Task: estimate the rev-vdW-DF2 result for the band of the Hf-O stretch of OH bonded to Hf (one mode per cell) at the reacting site after the step O-HfCl3* + H2O → O-HfCl2(OH)* + HCl (earlier: HfCl4 binds at O-H and loses Cl as HCl) on hydroxylated (101) face of α-cristobalite SiO2 with 4.9 OH nm⁻² present as single silanols (A_cell = 1.6 nm²) (remark: the product may have lower forms).
Answer: mean bond length ⟨r⟩ of the stretching bonds 2.004 Å

Task: estimate the rev-vdW-DF2 result for the band of the antisymmetric N-H stretch of NH2 bonded to Hf and Si (mixed with the N-H stretch of weakly hydrogen-bonded NH bonded to two Si; one mode per cell) at the reacting site after the step N-H* + Hf(NEtMe)4 → N-Hf(NEtMe)3* + HNEtMe on NH2/NH-terminated β-Si3N4(0001) (6.0 NH2 nm⁻², 6.0 NH nm⁻²) (A_cell = 1.5 nm²) (remark: the product may have lower forms).
Answer: mean bond length ⟨r⟩ of the stretching bonds 1.026 Å

Task: estimate the rev-vdW-DF2 result for the band of the symmetric As-H stretch of AsH2 bonded to Ge (one mode per cell) at the reacting site after the step AsH3(g) → AsH2* + H* (at the two atoms of one dimer (bare Ge and bare Ge)) on Si(001)-(2×1):H surface (termination intact outside the sites involved) (A_cell = 2.4 nm²) (remark: the product may have lower forms).
Answer: mean bond length ⟨r⟩ of the stretching bonds 1.538 Å

Task: estimate the r²SCAN+rVV10 result for the band of the O-H stretch of hydrogen-bonded OH bonded to two Al (the 2nd highest in wavenumber of 3 such; 3 modes per cell) at the reacting site after the step O-H* + MoF6 → O-MoF5* + HF on hydroxylated α-Al2O3(0001) surface with 15.3 bridging OH groups per nm² (A_cell = 1.4 nm²) (remark: the product may have lower forms).
Answer: mean bond length ⟨r⟩ of the stretching bonds 0.962 Å, Cartesian force constant of the bonded pair projected onto the bond axis 48.6 eV/Å² and length of the H···F hydrogen bond 1.92 Å

Q: What does rev-vdW-DF2 give for the band of the Ti-F stretch of F bonded to Ti (6 modes per cell) on fluorinated anatase TiO2(001), with 4.7 terminal F per nm² (1.3 nm² cell) (remark: the real surface's full reconstruction is left out)?
A: The mean bond length ⟨r⟩ of the stretching bonds is 1.752 Å.

Task: estimate the rev-vdW-DF2 result for the band of the symmetric C-H stretch of CH3 bonded to C (one mode per cell) at the reacting site after the step EtSH → SEt* + H* (EtSH dissociates at a bond to H) on uncovered (0001) face of ruthenium (A_cell = 1.0 nm²) (remark: the product may have lower forms).
Answer: mean bond length ⟨r⟩ of the stretching bonds 1.102 Å

Task: estimate the rev-vdW-DF2 result for the band of the symmetric Si-C stretch of CH3 bonded to Si (mixed with the wag of NH2 bonded to Al; one mode per cell) at the reacting site after the step N-H* + SiMe3(NMe2) → N-SiMe3* + HNMe2 on AlN(10-10), with one NH2 on each top Al and one H on each top N (0.9 nm² cell) (remark: the product may have lower forms).
Answer: mean bond length ⟨r⟩ of the stretching bonds 1.890 Å

Task: estimate the DFT-PBEsol result for the band of the Hf-O stretch of OH bonded to Hf (one mode per cell) at the reacting site before the step O-H* + WF6 → O-WF5* + HF on hydroxyl-terminated monoclinic HfO2(-111) with 2.3 terminal and 2.3 bridged OH per nm² (A_cell = 1.3 nm²).
Answer: mean bond length ⟨r⟩ of the stretching bonds 2.049 Å